DFT results

MACE-MPA-0 (machine-learned potential) run on AlO₃V (R32, no. 155), +0.5% equibiaxial strain in (0001) finished: E_strain = 0.586 meV/atom, mean in-plane stress σ_∥ (positive = tensile) = 1.950 GPa
PET-OMat-S (machine-learned potential) run on Ge₃Si₅ (Cm, no. 8), -1.5% strain applied along the [100] axis finished: E_strain = 2.238 meV/atom, σ_uniaxial (tensile > 0) = -2.265 GPa
HSE06@PBE run on SnSe2 (Fd-3m) finished: calculated E_g (direct) = 1.060 eV; vs lab value: SnSe2 (CdI2 type (C6), P-3m1): smallest direct gap = 1.62 eV (direct transition, optical absorption)
DFT (LDA) run on LiFeNbO4 (Imma), -1.2% uniaxial strain along [100] finished: maximum spin magnetic moment on a single atom = 3.320 μB, E_strain = 0.517 meV/atom, σ_uniaxial (tensile > 0) = -1.274 GPa
DFT-PBEsol run on CSi₇ (R3, no. 146), -1% strain applied along the [11-20] axis finished: unit cell dimension c = 5.641 angstrom, density = 2.798 g/cm^3, average nearest-neighbour interatomic distance = 2.075 angstrom, shortest Si–X distance (X in the first shell) = 1.903 angstrom, longest Si–X distance (X = first-shell neighbor) = 2.359 angstrom, mean transverse strain ε_trans = 0.237 %
DFT-r2SCAN run on rhombohedral FOY (R-3m, no. 166), initially R-3m finished: density = 5.230 g/cm^3, average nearest-neighbour interatomic distance = 2.314 angstrom, lattice parameter along the a axis = 3.797 angstrom, unit cell dimension c = 18.90 angstrom, shortest interatomic distance involving Y = 2.262 angstrom; vs lab value: density = 5.23 g/cm³ (rhombohedral, powder, X-ray density, X-ray diffraction), a = 3.826, c = 18.966 Å (β, rhombohedral)
SevenNet-0 (machine-learned potential) run on SbTaAs2I2 (P-6m2) (remark: doubtful: it includes the strain energy of another functional's geometry) finished: heat of formation = -0.13 eV atom⁻¹
PET-OMAD-S (machine-learned potential) run on CdHgTe₂ (P3m1, no. 156), under uniaxial strain of +1% in the [11-20] direction, other dimensions fixed finished: lowest Γ-point phonon frequency excluding acoustic modes (imaginary reported as negative) = 19.77 cm-1
optB88-vdW run on La₃N₃O₄Si₂ (Immm, no. 71) (remark: doubtful: it includes the strain energy of another functional's geometry) finished: heat of formation = -2.46 eV atom⁻¹
DFT-PBE run on rock-salt TiC (Fm-3m) finished: Poisson's ratio (Hill) = 0.209, polycrystalline longitudinal sound velocity = 10.07 km s⁻¹, polycrystalline transverse sound velocity = 6.110 km s⁻¹, Θ_D (elastic) = 926.8 K; vs lab value: Poisson's ratio = 0.19 (ceramic, 298 K, hot-pressed, pulse echo overlap), longitudinal speed of sound = 10.03 km/s (298 K), transverse speed of sound = 6.1 km/s (ceramic, 96% dense, pulse-echo ultrasonic), Debye temperature = 923 K
DFT-PBEsol run on NbTaW₂ (P2/m, no. 10), +2% equibiaxial strain in (001) finished: average volume per atom = 16.8 Å3/atom
PET-MAD-S 1.6+D3(BJ) (machine-learned potential) run on Be2YN2Cl (P-6m2) finished: heat of formation = -1.21 eV atom⁻¹